Calculated properties

AlB2-type MgB2 (P6/mmm), +4.5% uniaxial strain along [1-100], other dimensions held by PET-OMAD-S (machine-learned potential) → ΔE vs. the undeformed cell 25.07 meV per atom, uniaxial stress σ (positive in tension) 17.33 GPa
CuH3K (No. 140), under uniaxial strain of +2.4% in the [110] direction, other dimensions fixed by GGA-PBEsol (remark: doubtful: the cells may differ in a second way, such as a distortion that only some of them made, so their differences needn't come from the stated change) → ΔE vs. the undeformed cell 0.070 meV per atom, uniaxial stress σ (positive in tension) 0.652 GPa
O2V (No. 139), -0.5% biaxial strain parallel to (100) by MACE-MPA-0 (machine-learned potential) → ΔE vs. the undeformed cell 0.190 meV per atom, mean in-plane stress (negative in compression) -0.240 GPa
Ge2O6SnZr (No. 160), -1% biaxial strain parallel to (10-10) by GGA-PBEsol → ΔE vs. the undeformed cell 1.586 meV per atom, mean in-plane stress (negative in compression) -1.688 GPa
In2SbAs (P-4m2), +1.5% uniaxial strain along [001] by GGA-PBE → ΔE vs. the undeformed cell 0.917 meV per atom, uniaxial stress σ (positive in tension) 0.603 GPa
wurtzite CSi, under +1.5% shear between [1-100] and [0001] by CHGNet 0.3.0 (machine-learned potential) → ΔE vs. the undeformed cell 0.326 meV per atom, shear component of the stress tensor 0.681 GPa
zinc-blende ClCu (No. 216), +1.5% biaxial strain parallel to (110) by GFN1-xTB (tight binding) → ΔE vs. the undeformed cell 2.059 meV per atom, mean in-plane stress (negative in compression) 1.058 GPa
MoW (No. 65), -3.6% biaxial strain parallel to (001) by EAM (force field) → ΔE vs. the undeformed cell 72.42 meV per atom, mean in-plane stress (negative in compression) -21.59 GPa
GaIn3O6 (No. 146), -2.4% biaxial strain parallel to (11-20) by PET-MAD-S 1.6 (machine-learned potential) → ΔE vs. the undeformed cell 12.77 meV per atom, mean in-plane stress (negative in compression) -7.359 GPa
AlCu2GaO4 (No. 164), -1% biaxial strain parallel to (0001) by SevenNet-l3i5 (machine-learned potential) → ΔE vs. the undeformed cell 1.888 meV per atom, mean in-plane stress (negative in compression) -2.855 GPa
beta-Cl2Mg (No. 164), +1.5% biaxial strain parallel to (0001) by PET-OMat-S+D3(BJ) (machine-learned potential) → ΔE vs. the undeformed cell 2.555 meV per atom, mean in-plane stress (negative in compression) 1.239 GPa
MgNa2Se2 (No. 72), uniaxially strained by -2.4% along [001] by DFT-LDA → ΔE vs. the undeformed cell 1.582 meV per atom, uniaxial stress σ (positive in tension) -0.893 GPa
GaP (No. 166), biaxially strained by +3.6% in the (0001) plane, cell otherwise fixed by GFN1-xTB (tight binding) → ΔE vs. the undeformed cell 21.22 meV per atom, mean in-plane stress (negative in compression) 3.600 GPa
AlO4V (No. 119), +0.5% biaxial strain parallel to (100) by CHGNet 0.3.0 (machine-learned potential) → ΔE vs. the undeformed cell 0.344 meV per atom, mean in-plane stress (negative in compression) 0.972 GPa
AgAl2Cu (No. 187), biaxially strained by +3% in the (10-10) plane, cell otherwise fixed by EAM (force field) → ΔE vs. the undeformed cell 17.96 meV per atom, mean in-plane stress (negative in compression) 5.691 GPa
Pb2SSe (No. 123), under uniaxial strain of +2% in the [001] direction, other dimensions fixed by GGA-PBE → ΔE vs. the undeformed cell 3.803 meV per atom, uniaxial stress σ (positive in tension) 2.083 GPa